Calculated properties

Calculations on the [Zr(H2PO4)(OH)(H2O)6]²⁺ complex in water (dodecahedral, singlet, ligand bound by 1 phosphoryl O, protonated at phosphoryl O ×2; ligand, in any protonation state: phosphate) with B3LYP-D4/C-PCM with 12 explicit outer waters yield an average Zr–O(phosphoryl) bond length of 2.072 Å, a d_avg(Zr–OH) of 2.055 Å, a mean bond length ⟨Zr–O_w⟩ of 2.307 Å, a number of solute–outer water hydrogen bonds with the solute as donor of 12 and a hydrogen-bond number N_HB (donor: outer waters, acceptor: solute) of 4.